Calculated properties

compound  case  method  remark  result
α-cristobalite SiO2(101) with 4.9 single silanols per nm²  reaction O-AlMe2* + H → O-AlMe(CH2)* + H2 (hydrogen abstraction by a radical; following O-H* + AlMe3 → O-AlMe2* + CH4; the grafted Al is bonded to one O and one OH of the surface), 1.63 nm² cell  transition-state theory on r²SCAN+rVV10  not checked against measurements  decadic logarithm of the rate per available site in 1/s, from the gas phase over the barrier, at 1 Torr and 100 °C 4.8; decadic logarithm of the rate per available site in 1/s, from the gas phase over the barrier, at 1 Torr and 200 °C 4.8; decadic logarithm of the rate per available site in 1/s, from the gas phase over the barrier, at 1 Torr and 300 °C 4.9; decadic logarithm of the rate per available site in 1/s, from the gas phase over the barrier, at 1 Torr and 400 °C 5.0
H-terminated Si(110) (one H per surface Si atom)  etch step (*Si)(*SiH)2SiH + MeOH(g) → (*Si)(*SiH)2Si(OCH3) + H2(g) (MeOH replacing H), 1.25 nm² supercell  transition-state theory on rev-vdW-DF2//r²SCAN+rVV10  r2SCAN+rVV10 missed its lab check on barriers  log base 10 of the number of barrier crossings per second per open site from the gas at 25 °C and 1 Torr -18.1; log base 10 of the number of barrier crossings per second per open site from the gas at 250 °C and 1 Torr -9.5; log base 10 of the number of barrier crossings per second per open site from the gas at 600 °C and 1 Torr -4.8; log10 k (k in s⁻¹, reaction from the adsorbed state, 25 °C) -11.1; log10 k (k in s⁻¹, reaction from the adsorbed state, 250 °C) -1.4
Si(001) surface with a 2×1 surface unit cell and H termination  reaction Si3H8(g) + H* → Si2H5* + SiH4(g) (exchange with a surface group; the molecule's Si atom gives one of its own H atoms to the leaving group, and takes the surface's) at a surface Ge atom next to Ge, surface cell area 2.36 nm²  transition-state theory on r²SCAN+rVV10  not checked against measurements  decadic logarithm of the rate per available site in 1/s, from the gas phase over the barrier, at 1 Torr and 400 °C -9.7; decadic logarithm of the rate per available site in 1/s, from the gas phase over the barrier, at 1 Torr and 600 °C -7.2; decadic logarithm of the rate per available site in 1/s, from the gas phase over the barrier, at 1 Torr and 800 °C -5.6; decadic logarithm of the rate per available site in 1/s, from the gas phase over the barrier, at 1 Torr and 1000 °C -4.5; log10 of the surface reaction rate constant in s⁻¹, starting from the adsorbed state, at 400 °C -0.6; log10 of the surface reaction rate constant in s⁻¹, starting from the adsorbed state, at 600 °C 2.4